Simulation summary

isolated W atom on substrate-free 1T-PtS2 single layer with a cross-layer S vacancy pair on nearest-neighbour top and bottom sites by RPBE on r2SCAN+rVV10 geometries (remark: not checked against measurements; the empty opening is metastable; a lower state that displaces an atom of the sheet isn't counted) => energy barrier for passing through the monolayer from its lowest-energy site 0.40 eV
gas-phase reaction Al(CH3CH(CH2)CH3)2(EtCp) → Al(CH3CH(CH2)CH3)(EtCp)(CH3) + CH3CHCH2 by PBE0-D3(BJ) (remark: not checked against measurements) => heat of reaction, ΔH, at 298 K 91.1 kJ mol⁻¹, reaction entropy change, ΔS_r, at 298 K and 1 bar 194 J/(mol K)
O-precovered Rh(211) (16.9 × 10¹⁴ O cm⁻²): O2* → 2 O*, cell cross-section 1.07 nm^2 by harmonic transition-state theory on rev-vdW-DF2 (remark: this method missed its lab check on clean surfaces' barriers; the layer has a lower arrangement that the search missed; the surface itself rearranges; may include a further rebuilding of the surface; the layer is metastable; any barrier to entering the layer is left out) => log10(reaction probability per collision from the gas) at 300 °C, site blocking by the layer ignored 0.0
LiTi3S6 (P-3m1), geometry optimized at the r²SCAN level by r2SCAN + Boltzmann transport with a constant relaxation time (remark: this method missed its lab check on Hall coefficients for a constant mean free path; without dispersion, so weakly bound layers or chains may lie too far apart; so anisotropic that a polycrystal's value can lie far from the mean; numerically unsure, as it hardly conducts in one direction) => weak-field ordinary Hall coefficient at 295 K with the magnetic field along the a axis -12.2 ×10⁻¹⁰ m³/C, ordinary part of the weak-field Hall coefficient at 295 K for H//c (R_H < 0 if electron-like) -5.65 ×10⁻¹⁰ m³/C, orientationally averaged weak-field ordinary Hall coefficient at 295 K -10.0 ×10⁻¹⁰ m³/C
amorphous oxide of In and Ga in the atomic ratio 1:5, O atom (bonded to 1 In and 2 Ga at 1.87 to 2.12 Å), quenched, defect-free, sample ID 1 by HSE06 on r2SCAN geometries (remark: such values missed their lab check; a learned potential made the glass) => ¹⁷O quadrupole coupling C_Q (eQV_zz/h) 6.09 MHz
amorphous oxide of In and Ga in the atomic ratio 2:1, Ga atom (bonded to 4 O; 3.36 Å from the defect) at an O vacancy holding one H (charge +1; as H on metal; the missing O was bonded to 1 In and 2 Ga; nearest metals Ga at 2.1 Å, Ga at 2.5 Å, In at 3.1 Å, Ga at 3.2 Å and Ga at 3.6 Å) by LAK on r2SCAN geometries (remark: such values missed their lab check; a learned potential made the glass; the sign means little, as η is near 1) => C_Q(⁷¹Ga) 17.2 MHz
Langmuir–Hinshelwood step cyclo[C(CC)CCH(O)CHCHCH](a) + O(a) → cyclo[C(CC)CCH(O)CCHCH](a) + OH(a) over Mo(111) by harmonic transition-state theory on RPBE//rev-vdW-DF2 => log10 of the forward reaction rate per site in s⁻¹ at unit coverages and 200 °C -4.5, log10 of the forward reaction rate per site in s⁻¹ at unit coverages and 300 °C -1.5, log10 of the forward reaction rate per site in s⁻¹ at unit coverages and 400 °C 0.7, log10 of the reverse rate constant in s⁻¹ at 300 °C, per site at unit coverages 5.6
free-standing (100) slab of antipolar orthorhombic (Pbca) ZrO2 with 5 cation layers, Miller indices referred to a 10.1 × 5.3 × 5.1 Å cell, clean surface by one-shot HSE06 on r2SCAN+rVV10 orbitals and geometries (remark: not checked against measurements; it may have no barrier to the lower form; only metastable; the k-mesh can miss a band edge) => IP (surface with the higher vacuum level) 8.13 eV, ionization energy of the surface with the lower vacuum level 8.06 eV, electron affinity χ on the side with the higher vacuum level 3.15 eV, electron affinity (E_vac − E_C), lower-E_vac surface 3.08 eV, theoretical energy gap (counting any surface states) 4.98 eV
N on O's site in amorphous InGaZnO4 of low density (5.24 g/cm³), at an O site originally bonded to Ga at 1.81 Å, Ga at 1.85 Å, Zn at 2.01 Å by HISS (remark: a learned potential made the glass; not checked against measurements, and a related check on crystals missed; a single hole may be bound too weakly; one site in one model; may include the glass's own relaxation; includes a lasting rearrangement of the glass) => E_CBM - E(0/1−) 0.78 eV, E(0/1−) - E_VBM 2.60 eV
oxygen vacancy (V_O) in amorphous indium gallium zinc oxide with In:Ga:Zn = 5:1:6, 162-atom supercell, sample 3 by HSE06 (relaxed in HSE06) (remark: a learned potential made the glass; not checked against measurements; the RPA puts such levels lower in energy) => +2/0 transition level depth below the conduction band edge, from the global-minimum site of each charge state -0.43 eV
Si(100)-(2×1), with one H on each dimer atom, after adsorbing 3.4 HCl per nm², 1.18 nm² cell by RPBE//r2SCAN+rVV10 (remark: a rebuilt layer, which a real surface needn't reach; r2SCAN+rVV10 missed its lab check on level shifts) => surface-modification-induced change in vacuum level relative to the electrostatic potential at the slab center 0.49 eV
polar orthorhombic (Pca21) ZrO2 with Gd on 6.25% of the cation sites, Si on 3.12% of the cation sites and compensating vacancies on 1.56% of the O sites, stress-free, one quasi-random Zr29Gd2SiO63 cell, uniform polarization reversal through the tetragonal structure by r2SCAN+rVV10 => mean anion travel with respect to the cation sublattice 0.452 Å, path-averaged dynamical charge of the anion -1.99 e
(101) face of alpha-cristobalite SiO2 carrying 4.9 hydroxyls per square nanometre as single silanols, C atom (in C2H4O; bonded to H, O and C, and to O of the surface) of reacted MeCHO (turned into C2H5O2 (with OH from the slab, on Si)), 0.61 nm⁻² coverage by PBEsol ΔSCF on r2SCAN+rVV10 geometries (remark: its lab check passed, but had no case like this; other products may be lower) => C 1s XPS binding energy referred to the vacuum level of the surface before adsorption and calibrated to a single measured peak 293.81 eV
a shorted capacitor of monoclinic (P21/c) HfO2 (001) between W(110) electrodes, 8 cation planes thick, clamped to the polar phase's lattice, twofold axis a along the polar phase's long axis, bcc W strained to fit the film, abrupt single-domain model by r2SCAN+rVV10 (remark: not checked against measurements) => strength of the electric field in the film perpendicular to its plane 0.1 MV/cm
m-Hf0.5Zr0.5O2 (space group P21/c) with substitutional Al at 12.5% and Ti at 6.25% of cation sites plus charge-compensating vacancies at 3.12% of O sites, σ = 0, single SQS configuration, Hf13Zr13Al4Ti2O62 by HSE06 (remark: not checked against measurements) => shortest lattice parameter of the pseudocubic cell 5.084 Å, intermediate pseudocubic lattice constant 5.100 Å, longest pseudocubic lattice parameter 5.278 Å
amorphous Al2O3 surface with an OH density of 7.2 nm⁻², reaction O-H* + GaMe3 → O-GaMe2* + CH4 (GaMe3 = trimethylgallium) at a full inhibitor layer of aniline (bound by aniline + OH* → C6H6N* + H2O; 4.5 per nm²), less one molecule per cell,, simulation cell cross-section 1.11 nm² by r2SCAN+rVV10 (remark: not checked against measurements; one patch of a glass that a learned potential made; the slab has a lower form) => reaction energy before product desorption, relative to the separated reactants -1.11 eV, ΔE, separated reactants → separated products -0.93 eV
C (Fd-3m), slip by 1/6[11-2] on (111), in the glide set, with 10×10²⁰ free electrons per cm³ by r2SCAN (remark: not checked against measurements) => unstable stacking-fault energy, relaxed only along the normal 5181 mJ/m², u_max/u_slip on the γ-line, with relaxation only perpendicular to the slip plane 0.5, peak restoring shear stress from the GSFE curve, normal-only relaxation 131.04 GPa, generalized stacking fault energy (GSFE) at the end of the slip path, relaxed only normal to the fault plane 340 mJ/m²
adsorbate-free (111) surface of CoSi2 with Si/Co/Si as its top three atomic layers, C atom (bonded to 3 H and C; one of 4 alike) of intact adsorbed SiH2(NEt2)2, 0.91 nm⁻² coverage by r2SCAN ΔSCF on r2SCAN+rVV10 geometries (remark: its lab check passed, but had no case like this; partly dissociated, with a bond stretched by over 18%; at best metastable, as a reacted form is lower) => C 1s core-electron binding energy (CEBE) from E_F on a scale anchored to one measured line 284.49 eV
B2 AgZn, (111)-oriented single crystal, current direction [10-1], completely diffuse boundary scattering at the surfaces by r2SCAN + a Boltzmann size-effect model (remark: not checked against measurements; its bulk resistivity comes from a calculation that missed its lab check) => square-wire resistivity at 295 K and 5 nm linewidth 24.1 μΩ cm, square-wire resistivity at 295 K and 10 nm linewidth 14.4 μΩ cm, square-wire resistivity at 295 K and 20 nm linewidth 9.62 μΩ cm
wurtzite AlN doped with 16.7% Sc on the cation sites, with the dopants aligned in continuous columns along the c axis, stress-free conditions, Al40Sc8N48 computational cell, concerted polarization reversal of the whole cell via the layered hexagonal geometry by r2SCAN+rVV10 => volume per cation site at the transition state 20.71 Å3, c/a ratio at the transition state 1.286, theoretical energy gap (at the transition state) 2.21 eV
isolated slab with 8 metal-atom layers built from bulk ferroelectric Pca21 HfO2 in the (011) orientation, polar c axis, bare surfaces, positive and negative faces defined by the polarization before relaxation by r2SCAN+rVV10 (remark: not checked against measurements; the film left that phase as it relaxed, and what it became depends on the search) => CN_eff (cation layer 7 from the polarization's positive face) 6.5, CN_eff (cation layer 8 from the polarization's positive face) 5.6
one tungsten atom on an unsupported 1H-phase NbS2 monolayer with one sulfur vacancy on the upper side by rev-vdW-DF2 (remark: the same calculation in r2SCAN+rVV10 missed its lab check; a lower state that displaces an atom of the sheet isn't counted) => binding strength at the deepest site, measured from the isolated atom (positive if bound) 6.56 eV, E_f at the lowest-energy site (μ_W = bulk W) 2.18 eV, relative energy of the deepest site (zero: adatom on pristine sheet) 0.83 eV
loss of H⁺ from [Pt(NH3)2(H2O)2]²⁺ to form [Pt(NH3)2(OH)(H2O)]⁺ in aqueous solution by ωB97M-V/SMD//B3LYP-D4 with no outer waters and a literature proton hydration energy (remark: this method missed its lab check; the method's mean absolute error on like measurements is 4.1 log units) => pK_a at 25 °C 1.4, standard reaction Gibbs energy at 25 °C 8.2 kJ mol⁻¹
GaN (wurtzite), Zn content 16.7% and Zr content 16.7% of cation sites, (0001) layer biaxially strained by +2%, one Ga32Zn8Zr8N48 quasirandom cell, no configurational averaging by r2SCAN+rVV10 => effective CN of N 3.9, d_mean(N), bond length 1.999 Å
organosilicate glass (SiCOH) with two methyl groups to three Si (modelled as Si27C18O45H54), one Cl2 molecule, at one cell's bottleneck, centred 1.74 Å from the nearest atom of the undisturbed glass, closest contact Cl to H 2.47 Å by rev-vdW-DF2 on r2SCAN+rVV10 geometries (remark: not checked against measurements; the glass is a bond-switching model; for the intact gas, which may also react with the glass; what the saddle joins is unconfirmed; a lower path may be missing; the top is approximate, as no saddle converged) => gas permeation barrier, taken as the maximum insertion energy along the easiest path through the glass with respect to the free gas 0.42 eV, migration energy E_m (deepest site to the peak of the lowest-barrier path across the glass) 0.84 eV
cation–anion co-doped tetragonal HfO2 (P42/nmc) with V on 12.5% of cation sites and N on 6.25% of anion sites, σ = 0, single SQS configuration, Hf28V4O60N4 by PBEsol (remark: the same calculation in r2SCAN+rVV10 missed its lab check; the tetragonal cell is distorted, and is tetragonal only on average) => relative energy (polar Pca2_1 phase = 0) 5.2 meV per formula unit
Hf5Ge3 (P63/mcm), geometry optimized at the r²SCAN level by r2SCAN + Boltzmann transport with a constant relaxation time (remark: this method missed its lab check on Hall coefficients for a constant mean free path) => weak-field ordinary Hall coefficient at 295 K with the magnetic field along the a axis -2.04 ×10⁻¹⁰ m³/C, ordinary part of the weak-field Hall coefficient at 295 K for H//c (R_H < 0 if electron-like) 9.42 ×10⁻¹⁰ m³/C, orientationally averaged weak-field ordinary Hall coefficient at 295 K 1.78 ×10⁻¹⁰ m³/C
Ag atom occupying an W site in amorphous W2C, site-averaged by r2SCAN (remark: not checked against measurements; a learned potential made the glass; only 1 site gave a value; sites were chosen for an easy hop of the host's atom) => vacancy binding energy, E_b, with a neighbouring W vacancy (positive if attractive) -0.71 eV, vacancy-mediated migration barrier into an adjacent W vacancy 0.77 eV, ΔE_a vs W self-diffusion, vacancy hop (barrier difference − binding) 0.46 eV
gas-phase DEA reaction SiFClBrI + e⁻ → SiFBrI + Cl⁻ by ωB97M-V//ωB97X-D3(BJ) (remark: not checked against measurements) => E_th (thermochemical, 0 K) 1.08 eV
AlCl3 on OH/H-terminated GaN(10-10), one OH per top Ga and one H per top N, molecular adsorbate, areal density 1.01 nm⁻² by r2SCAN+rVV10 (remark: at best metastable, as a reacted form is lower in r2SCAN+rVV10) => distortion energy of the surface on adsorption 0.67 eV, adsorbate deformation energy 0.53 eV, interaction term of the adsorption energy, with adsorbate and surface in their deformed geometries -3.63 eV, nonlocal vdW term of the adsorption energy -0.37 eV, ΔZPVE upon adsorption 0.03 eV, highest normal-mode wavenumber of the adsorbate in the harmonic approximation 557 cm-1
amorphous oxide of In and Ga in the atomic ratio 3:1, O atom (bonded to 4 In at 2.03 to 2.19 Å), quenched, defect-free, sample ID 2 by HSE06 on r2SCAN geometries (remark: such values missed their lab check; a learned potential made the glass) => ¹⁷O quadrupole coupling C_Q (eQV_zz/h) 2.04 MHz
Si(100)-(2×1):H with one H per dimer atom versus amorphous SiO2 with 4.1 OH nm⁻², initial uptake of MoCl5 after the inhibitor butylphosphonic acid (100 Pa; a full layer wherever it stays), partial pressure of the precursor: 10 Pa by transition-state theory on HSE06-D3(BJ)//r2SCAN+rVV10 (no better than guessing on published processes) (remark: r2SCAN+rVV10 missed its lab check on sticking probabilities; first steps on ideal surfaces, not a film's selectivity; one patch of a glass that a learned potential made; the slab has a lower form; this approach missed its lab check on selectivity; uptake on SiO2 is rough) => uptake-rate ratio of hydrogen-passivated silicon to SiO2 at 250 °C (log10 scale) 2.7, uptake-rate ratio of hydrogen-passivated silicon to SiO2 at 400 °C (log10 scale) 2.2, uptake-rate ratio of hydrogen-passivated silicon to SiO2 at 550 °C (log10 scale) 1.9